Computed values

Within r²SCAN with HSE06 band edges, the point defect Cu_{Sc} in Cu2ScGaO4 (space group P-3m1) (remark: further charges may be stable) is found to have a unpaired electrons (charge 0) of 2, a unpaired electrons (charge -1) of 1 and a unpaired electrons (charge -2) of 0.00. Within r²SCAN with HSE06 band edges, the point defect V_{In} in In2(CN2)3 (space group R-3c) (equilibrated with the crystal's decomposition phases) is found to have a formation energy with Fermi level at valence band top (charge +1) of 5.69 eV, a formation energy with Fermi level at valence band top (charge -1) of 7.77 eV, a formation energy with Fermi level at valence band top (charge -2) of 8.80 eV and a formation energy with Fermi level at valence band top (charge -3) of 11.12 eV. Within r2SCAN, a random substitutional alloy of AgIn0.5As0.5Se2 (space group R-3m) is found to have a formation energy of -0.29 eV per atom. Within r2SCAN, a (11-22) slab of Zr5Pb3S (space group P6_3/mcm) (terminated by Pb over 2 Zr) is found to have a work function of 3.84 eV. Within r2SCAN, a (101) slab of NdRh3Si2 (space group Imma) (terminated by half a plane of Rh over 2 Si) is found to have a tensile surface stress averaged over directions of 1.8 N/m. The interchange of one Hf atom and one In atom in InHf3N2 (space group P6_3/mmc) (charge: 0) was studied in r2SCAN, where its energy to exchange two nearby atoms equals 2.90 eV. Mg on Zr's site next to Ti on Zr's site in monoclinic ZrO2 (space group P21/c) was studied in r2SCAN, where its transition level above valence band (0/-2) equals 0.55 eV and its transition level above valence band (-2/-3) equals 3.87 eV. Ge on Mg's site in Mg2GeO4 (space group Imma) (site 4c at 0.25 0.25 0.25, in the growth that favours it most) was studied in r²SCAN with HSE06 band edges (remark: further charges may be stable), where its formation energy with Fermi level at valence band top (charge +2) equals -5.91 eV. The point defect V_{O} in C16H12N2O8 (space group P-1) (2i site, fractional coordinates 0.31, 0.17, 0.72, in equilibrium with the competing phases the host would decompose into) was studied in r²SCAN+rVV10 with HSE06 band edges (remark: Its formation energy is below zero at every Fermi level, so either the crystal takes up this defect in bulk, or a competing phase that would limit it isn't listed), where its formation energy with Fermi level in mid gap equals -0.47 eV. Within HSE06, a (112) slab of LTT La2NiO4 (terminated by O over half a plane of O and LaO, from the bulk band edges) is found to have an ionization energy of 4.72 eV. Within r²SCAN+rVV10, BaSrNiRh (space group R3m) is found to have an exfoliation energy of 37.3 meV/Å², an exfoliation energy of 144 meV/atom, a layer states at Fermi level of 0.51 per eV per atom, a layer step in vacuum level of 0.18 eV and a layer thickness between outermost nuclei of 3.92 Å. Within r2SCAN, a (100) slab of NbFe4Ru (space group F-43m) (terminated by half a plane of Ru over 2 Fe) is found to have an outer atoms move out from slab middle (Ru) of -0.49 Å.